- Sn$_{3}$Y$_{10}$As$_{3}$ in P-62m, no. 189: OFR2 density of electronic states g(E) within roughly 0.4 eV on either side of the Fermi level 0.706 states/eV per atom
- Pd$_{3}$Pt$_{3}$GeSi$_{2}$ in P3, no. 143: BEEF-vdW density of electronic states g(E) within roughly 0.4 eV on either side of the Fermi level 0.221 states/eV per atom
- Cd5HgSe4Te2 in Cm: r²SCAN calculated max. energy gap near E$_{F}$ 0.549 eV, calculated gap between the highest occupied and lowest unoccupied levels 0.549 eV
- Sn$_{2}$Al$_{3}$ZnCa$_{3}$(10-10) surface in P-62m, no. 189, 6.3 Å thick film: r2SCAN+SOC (remark: doubtful: it includes the strain energy of another functional's geometry) specific surface energy 0.87 J/m2